Computed values

cubic yttrium oxide, titanium-on-yttrium substitution, lowest-energy configuration for each charge state; r2SCAN (remark: the supercell may bias an open shell's anisotropy; not checked against measurements); dE_f/dε for biaxial strain in the (001) plane, tension positive, q = 0: 99 meV/%; minimum ∂E_form/∂ε over orientations, uniaxial tension along [110] with lateral relaxation, charge state 0: 37 meV/%; strain derivative of the defect formation energy for uniaxial stress along [110] (tensile strain positive), charge state 0, maximum over defect orientations: 43 meV/%
HZO (space group Pc, no. 7), magnesium–tantalum defect pair (Mg_Hf–Ta_Hf), ordered alloy, lowest-energy configuration for each charge state; HSE06 (remark: the supercell may bias an open shell's anisotropy; not checked against measurements); dE_f/dε for biaxial strain in the (001) plane, tension positive, q = 0: 73 meV/%; dE_f/dε (uniaxial stress ∥ [100], tensile ε > 0, q = 0): 12 meV/%
α-quartz SiO2 (space group P3221), Al on Si's site next to N on O's site, in its lowest form at each charge; r2SCAN (remark: the supercell may bias an open shell's anisotropy; not checked against measurements); dE_f/dε for biaxial strain in the (001) plane, tension positive, q = 0: -65 meV/%; minimum ∂E_form/∂ε over orientations, uniaxial tension along [100] with lateral relaxation, charge state 0: -51 meV/%; strain derivative of the defect formation energy for uniaxial stress along [100] (tensile strain positive), charge state 0, maximum over defect orientations: 3 meV/%
alpha-alumina, hafnium–zinc defect pair (Hf_Al–Zn_Al), lowest-energy configuration for each charge state; HSE06 (remark: the supercell may bias an open shell's anisotropy; not checked against measurements); linear strain dependence of the formation energy under in-plane biaxial tension on (001), defect charge -1, Fermi level pinned at the valence band edge: -551 meV/%; strain sensitivity of the defect formation energy under [100] uniaxial tensile stress, signed minimum over orientations (q = -1, Fermi level at VBM): -222 meV/%; strain coefficient of the formation energy (tension positive) for uniaxial loading along [100] with free lateral relaxation, most positive over orientations, charge -1, Fermi level at E_V: -169 meV/%
rutile GeO2 (space group P42/mnm), N on O's site next to N on O's site, in its lowest form at each charge; r2SCAN (remark: the supercell may bias an open shell's anisotropy; not checked against measurements); dE_f/dε for biaxial strain in the (001) plane, tension positive, q = 0: -68 meV/%; minimum ∂E_form/∂ε over orientations, uniaxial tension along [100] with lateral relaxation, charge state 0: -21 meV/%; strain derivative of the defect formation energy for uniaxial stress along [100] (tensile strain positive), charge state 0, maximum over defect orientations: -15 meV/%
monoclinic hafnium oxide (space group P21/c, no. 14), niobium–vacancy defect pair (Nb_Hf–V_O), lowest-energy configuration for each charge state; HSE06 (remark: the supercell may bias an open shell's anisotropy; not checked against measurements); dE_f/dε for biaxial strain in the (001) plane, tension positive, q = 0: 42 meV/%; dE_f/dε (uniaxial stress ∥ [100], tensile ε > 0, q = 0): 11 meV/%
beta-Ga2O3 (space group C2/m), Ca on Ga's site next to F on O's site, in its lowest form at each charge; DD-r2SCAN (remark: the supercell may bias an open shell's anisotropy; not checked against measurements); linear strain dependence of the formation energy under in-plane biaxial tension on (001), defect charge +1, Fermi level pinned at the valence band edge: -245 meV/%; slope of defect formation energy vs. tensile strain, uniaxial stress along [100], charge +1, Fermi level at the valence band edge: -55 meV/%
cubic indium oxide, magnesium–nitrogen defect pair (Mg_In–N_O), lowest-energy configuration for each charge state; DD-r2SCAN (remark: the pair may not be bound; the supercell may bias an open shell's anisotropy; not checked against measurements); biaxial strain coefficient of the defect formation energy ((001) plane, tensile positive), lowest value over all orientations, charge state -1, Fermi energy at the valence-band edge: -1 meV/%; (dE_f/dε_∥)_max over orientations, (001) biaxial strain, tension positive, q = -1, E_F = E_VBM: 20 meV/%; strain sensitivity of the defect formation energy under [110] uniaxial tensile stress, signed minimum over orientations (q = -1, Fermi level at VBM): -6 meV/%; strain coefficient of the formation energy (tension positive) for uniaxial loading along [110] with free lateral relaxation, most positive over orientations, charge -1, Fermi level at E_V: 9 meV/%